{"formula": "Sr4In5Ge2", "sg": "P2/m", "xc": "DFT-r2SCAN", "absorption of a small sphere in water (400 to 700 nm) [μm²/μm³]": 16, "absorption of a small sphere in water (700 to 1350 nm) [μm²/μm³]": 7.5}
{"formula": "trigonal Li4AgBr5 (lithium silver bromide)", "sg": "P3m1, no. 156", "xc": "r2SCAN+rVV10 shifted to the HSE06 gap", "refractive index at long wavelengths": 1.73, "electronic permittivity": 2.98, "refractive index at 589 nm": 1.76, "birefringence at long wavelengths": 0.018, "birefringence at 589 nm": 0.020, "Abbe number": 33}
{"formula": "tetragonal V-Cr-Fe compound V2CrFe", "sg": "P4/mmm, no. 123", "xc": "DFT-r2SCAN", "interband ε2 (0.5 eV)": 32, "interband ε2 (0.75 eV)": 36, "interband ε2 (1 eV)": 33, "interband ε2 (1.25 eV)": 28, "interband ε2 (1.5 eV)": 25, "interband ε2 (2 eV)": 26}
{"formula": "monoclinic InAl2CrSe6 (indium aluminum chromium selenide)", "sg": "C2/c, no. 15", "xc": "DFT-r2SCAN", "elastic constant (C44) [GPa]": 37.8, "elastic constant (C55) [GPa]": 32.7, "elastic constant (C66) [GPa]": 27.5, "elastic constant (C15) [GPa]": 3.8, "elastic constant (C25) [GPa]": 7.6, "elastic constant (C35) [GPa]": -8.3}
{"formula": "Cs3EuF7", "sg": "Cm", "xc": "DFT-r2SCAN", "mean Bader basin volume (Cs) [Å³]": 36.4, "mean Bader basin volume (Eu) [Å³]": 13.8, "mean Bader basin volume (F) [Å³]": 17.1}
{"formula": "YAuAl", "sg": "Pnma", "xc": "DFT-r2SCAN", "permittivity at 633 nm (ε1)": -4.0, "permittivity at 633 nm (ε2)": 17}
{"formula": "tetragonal Ta-Nb-Au compound Ta2NbAu2", "sg": "I4/mmm, no. 139", "xc": "DFT-r2SCAN", "bulk modulus [GPa]": 203}
{"formula": "tetragonal Cr-Ni-Pt compound CrNi2Pt", "sg": "P4/mmm, no. 123", "xc": "DFT-r2SCAN", "bulk modulus [GPa]": 200}